Simulation summary

Calculations on ordered Sc$_{0.375}$Ga$_{0.125}$Al$_{0.5}$N (space group R-3m, No. 166) with DFT-PBE yield a computed largest gap near E$_{F}$ of 1.333 eV and a computed occupied-unoccupied gap of 1.333 eV.